First-principles data

When Mg$_{3}$H$_{4}$O(11-20) surface [P3m1] is calculated with r2SCAN+rVV10, the γ$_{surf}$ is 1.00 J/m2. When intermetallic CoNiBe$_{2}$(211) surface [P4/mmm] (NSP calculation) is calculated with r²SCAN, the γ$_{surf}$ is 3.28 J/m2. When Sn$_{2}$La$_{2}$O$_{7}$ pyrochlore(211) surface is calculated with r²SCAN (remark: may be polar), the γ$_{surf}$ is 1.77 J/m2. We ran r²SCAN on Pm$_{2}$Si$_{2}$O$_{7}$(103) surface [P2$_{1}$/c] and found that its γ$_{surf}$ is 1.11 J/m2. When NaAsTe$_{2}$(001) surface [I4$_{1}$md] is calculated with r²SCAN (remark: may be polar), the γ$_{surf}$ is 0.31 J/m2. When intermetallic PdCu$_{3}$Be$_{4}$(100) surface [I4/mmm] is calculated with r²SCAN, the γ$_{surf}$ is 1.85 J/m2. When a (201) slab of titanium molybdenum carbide Ti$_{2}$Mo$_{2}$C$_{3}$ [C2/m] is calculated with r²SCAN, the γ$_{surf}$ is 2.45 J/m2. When a (21-30) slab of indium oxide InO [P6$_{3}$/mmc] is calculated with r²SCAN, the γ$_{surf}$ is 0.70 J/m2.